Calculated properties

With r2SCAN, we obtain for CuRh$_{8}$(110) (I4/mmm) (16.9 Å thin film) a surface energy of 2.53 J/m².
With r2SCAN, we obtain for SnAu$_{2}$Sr$_{3}$(110) (P4/mmm) (5.4 Å thin film) a surface energy of 0.56 J/m².
With r2SCAN, we obtain for FeNb$_{6}$As$_{2}$(10-10) (P-62m) (12.2 Å thin film) a surface energy of 1.76 J/m².
Calculations on AlNiCo$_{2}$(100) (I-4m2) (3.6 Å thin film) with PBEsol yield a surface energy of 2.48 J/m².
With r2SCAN+D3(BJ)+SOC, we obtain for the (001) surface of Mg5YAg6 (P2/m) (14.2 Å film) a surface energy of 1.18 J/m².
Calculations on CuPd$_{3}$Pt$_{2}$(110) (P4/mmm) (3.9 Å thin film) with HSE06 (remark: doubtful: it includes the strain energy of another functional's geometry) yield a surface energy of 1.72 J/m².
Calculations on Zn$_{3}$NbTi$_{2}$(110) (P4/mmm) (7.9 Å thin film) with r2SCAN yield a surface energy of 1.95 J/m².
With PBEsol, we obtain for Hf$_{2}$CSn(11-20) (R3m) (6.6 Å thin film) a surface energy of 2.31 J/m².
With r2SCAN+SOC, we obtain for Ga$_{4}$InP$_{4}$Sb(100) (Imm2) (6.0 Å thin film) (remark: doubtful: it includes the strain energy of another functional's geometry) a surface energy of 0.74 J/m².
Calculations on SnIn$_{2}$Ag$_{2}$(100) (P4/mbm) (4.1 Å thin film) with HSE06 (remark: doubtful: it includes the strain energy of another functional's geometry) yield a surface energy of 0.56 J/m².
With r2SCAN, we obtain for Ag$_{3}$Zr$_{4}$(100) (I4/mmm) (5.0 Å thin film) a surface energy of 1.75 J/m².
Calculations on Ir$_{2}$LaGeSi(100) (I4mm) (8.3 Å thin film) with vdW-DF3-opt2 (remark: doubtful: it includes the strain energy of another functional's geometry) yield a surface energy of 1.75 J/m².
Calculations on SnCuPdSc(110) (F-43m) (9.1 Å thin film) with BLYP (remark: doubtful: it includes the strain energy of another functional's geometry) yield a surface energy of 0.77 J/m².
Calculations on CuScY(110) (I4mm) (9.4 Å thin film) with HSE06 (remark: doubtful: it includes the strain energy of another functional's geometry) yield a surface energy of 1.08 J/m².
Calculations on aluminum arsenide(110) (10.0 Å thin film) with r2SCAN yield a surface energy of 0.87 J/m².
Calculations on dicobalt germanide(001) (P4/nmm) (17.5 Å thin film) with r2SCAN yield a surface energy of 1.15 J/m².
Calculations on InNbTi$_{2}$(110) (Fm-3m) (11.6 Å thin film) with vdW-DF-cx (remark: doubtful: it includes the strain energy of another functional's geometry) yield a surface energy of 2.10 J/m².
With MACE-MPA-0 (machine-learned potential), we obtain for NiPt$_{2}$(100) (I4/mmm) (4.1 Å thin film) a surface energy of 1.99 J/m².
With HISS, we obtain for Sn$_{5}$GaMg$_{4}$(110) (P4/mmm) (9.4 Å thin film) (remark: doubtful: it includes the strain energy of another functional's geometry) a surface energy of 0.45 J/m².
Calculations on the (10-10) surface of TiNi2Si6 (P-3m1) (9.6 Å film) with HSEsol (remark: doubtful: it includes the strain energy of another functional's geometry) yield a surface energy of 1.71 J/m².
Calculations on HgSn$_{2}$Pb$_{2}$S$_{5}$(010) (Cm) (8.3 Å thin film) with LDA (remark: doubtful: it includes the strain energy of another functional's geometry) yield a surface energy of 0.49 J/m².
With r2SCAN, we obtain for BiPd$_{4}$Pt(010) (C2/m) (8.5 Å thin film) a surface energy of 1.50 J/m².
With EAM (force field), we obtain for Ni$_{5}$Fe(110) (Pmmm) (6.0 Å thin film) a surface energy of 1.63 J/m².
With PBEsol, we obtain for NiGeP$_{3}$(010) (Cc) (15.8 Å thin film) a surface energy of 0.91 J/m².
Calculations on La$_{2}$GeS$_{5}$(100) (Pbam) (11.6 Å thin film) with MS1 (remark: doubtful: it includes the strain energy of another functional's geometry) yield a surface energy of 0.42 J/m².
With MACE-MPA-0 (machine-learned potential), we obtain for the (010) surface of LaO2 (Amm2) (5.6 Å film) a surface energy of 1.04 J/m².
With MACE-MPA-0+D3(BJ) (machine-learned potential), we obtain for the (110) surface of Al4CO4 (Cmc21) (9.6 Å film) a surface energy of 2.19 J/m².
With r2SCAN, we obtain for the (11-20) surface of Sc2SnN (R-3m) (4.9 Å film) a surface energy of 1.55 J/m².
Calculations on GaCo$_{4}$Se$_{8}$(001) (F-43m) (15.0 Å thin film) with HSEsol (remark: doubtful: it includes the strain energy of another functional's geometry) yield a surface energy of 0.44 J/m².
With PBEsol, we obtain for Mo$_{3}$Ti(010) (Immm) (4.4 Å thin film) a surface energy of 2.87 J/m².
Calculations on Nb$_{7}$Ta$_{2}$(010) (C2/m) (7.0 Å thin film) with PET-OMAD-S (machine-learned potential) yield a surface energy of 2.19 J/m².
With PBEsol, we obtain for CoMo$_{4}$Ta$_{5}$(110) (P4/mmm) (6.8 Å thin film) a surface energy of 2.95 J/m².